We ran r2SCAN on Gd2Zn6Ge3(10-10) (P-62m) (outermost layer Ge, subsurface Gd) and found that its direction-averaged surface stress (tensile positive) is -0.1 N/m.
When SrGaSn(0001) (P63/mmc) (outermost layer half a layer of Sr, subsurface Sn) is calculated with r2SCAN, the direction-averaged surface stress (tensile positive) is -0.1 N/m.
When Ti2Mo2Ru(001) (I4/mmm) (outermost layer half a layer of Ru, subsurface Ti) is calculated with r2SCAN, the direction-averaged surface stress (tensile positive) is 0.9 N/m.
We ran r2SCAN on MgPd4Cu3(101) (P4/mmm) (outermost layer half a layer of MgCu, subsurface 2 Pd) and found that its direction-averaged surface stress (tensile positive) is 1.3 N/m.
When CsSmZnTe3(011) (Cmcm) (outermost layer Zn, subsurface 2 Te) is calculated with r2SCAN+rVV10 (remark: 4f levels left out), the direction-averaged surface stress (tensile positive) is 0.2 N/m.
When CaIn2As2(10-11) (R-3m) (outermost layer In, subsurface As) is calculated with r2SCAN+rVV10, the direction-averaged surface stress (tensile positive) is 1.2 N/m.
When CaSn2F6(011) (P-1) (outermost layer SnF, subsurface F, F and CaF) is calculated with r2SCAN+rVV10, the direction-averaged surface stress (tensile positive) is 0.1 N/m.
When the (110) surface of rock-salt LaP (Fm-3m) (ending in LaP over LaP) is calculated with r2SCAN+rVV10, the direction-averaged surface stress (tensile positive) is 1.0 N/m.
When CaCo2Si2(001) (I4/mmm) (outermost layer half a layer of Ca, subsurface Si) is calculated with r2SCAN, the direction-averaged surface stress (tensile positive) is 0.6 N/m.
When melilite-type Ba2FeGe2O7(101) (outermost layer O, subsurface Ba, 2 O, Ge and FeO) is calculated with r2SCAN+U, the direction-averaged surface stress (tensile positive) is 0.3 N/m.
When Pt3Cd(021) (Cmmm) (outermost layer Pt3Cd, subsurface Pt3Cd) is calculated with r2SCAN, the direction-averaged surface stress (tensile positive) is 4.3 N/m.
When the (20-1) face of FeGe2 (iron digermanide) (C2/m) (outermost layer Ge, subsurface Ge and Fe) is calculated with r2SCAN, the direction-averaged surface stress (tensile positive) is 1.1 N/m.
We ran r2SCAN on the (10-14) surface of NaInS2 (R-3m) (ending in S over NaIn) and found that its direction-averaged surface stress (tensile positive) is 1.0 N/m.
We ran r2SCAN on VPt3(111) (Pm-3m) (outermost layer VPt3, subsurface VPt3) and found that its direction-averaged surface stress (tensile positive) is 3.8 N/m.
We ran r2SCAN on Fe5B2(111) (Cmmm) (outermost layer B, subsurface Fe) and found that its direction-averaged surface stress (tensile positive) is 2.8 N/m.
We ran r2SCAN on the (010) surface of Sc3Ni2Si3 (Cmcm) (ending in 2 Sc over 2 Si) and found that its direction-averaged surface stress (tensile positive) is 0.9 N/m.
When Ir2Si(101) (Pnma) (outermost layer Ir, subsurface Si) is calculated with r2SCAN, the direction-averaged surface stress (tensile positive) is 2.6 N/m.
We ran r2SCAN on Y3Pd(100) (Pnma) (outermost layer 2 Y, subsurface Pd) and found that its direction-averaged surface stress (tensile positive) is 1.5 N/m.
When Ba2Bi3(101) (Immm) (outermost layer half a layer of Bi, subsurface Ba) is calculated with r2SCAN+rVV10, the direction-averaged surface stress (tensile positive) is 0.6 N/m.
When Mg8Ir2Au(010) (C2/m) (outermost layer Mg8Ir2Au, subsurface Mg8Ir2Au) is calculated with r2SCAN, the direction-averaged surface stress (tensile positive) is 0.7 N/m.
We ran r2SCAN on ordered In0.75Ga0.25P(210) (P-43m) (outermost layer half a layer of InGa, subsurface P) and found that its direction-averaged surface stress (tensile positive) is 0.8 N/m.
When C3H8Cl5N2NaO2Os(100) (P-1) (outermost layer H, subsurface H, C (out of CHN), N (out of HNClO), Cl, C, HClO (out of HNClO), H, HN (out of CHN), C, NaOs and H) is calculated with r2SCAN+rVV10, the direction-averaged surface stress (tensile positive) is 0.0 N/m.
When the (110) face of InS (indium monosulfide) (I4/mmm) (outermost layer InS, subsurface InS) is calculated with r2SCAN, the direction-averaged surface stress (tensile positive) is 0.5 N/m.
When the (112) surface of LuNiGa4 (Cmcm) (ending in Ga over Ni) is calculated with r2SCAN, the direction-averaged surface stress (tensile positive) is 1.7 N/m.